Calculated properties

We ran PBE on lithium niobite (LiNbO2) (-2.4% uniaxial strain along [0001]) and found that its directional harmonic mean hole mass ⟨1/mh*⟩⁻¹ is 0.631 m0, its elastic strain energy is 4.630 meV/atom and its uniaxial stress (tension positive) is -5.942 GPa.
We ran PBEsol on hexagonal GaScO3 (P63/mmc, hexagonal) (+2% biaxial strain in the (0001) plane, other dimensions held) and found that its directional harmonic mean hole mass ⟨1/mh*⟩⁻¹ is 1.068 m0 and its average in-plane stress (σxx + σyy)/2 (tensile > 0) is 8.192 GPa.
We ran PBE+D3(BJ) on AuSO3 (P21/m) (remark: doubtful: the gap is so narrow that the bands may be inverted) and found that its directional harmonic mean hole mass ⟨1/mh*⟩⁻¹ is 1.732 m0.
We ran PBE on tetragonal Ti2HfSr3O9 (P4/mmm, tetragonal) (at 4 GPa) (remark: doubtful) and found that its directional harmonic mean hole mass ⟨1/mh*⟩⁻¹ is 1.300 m0.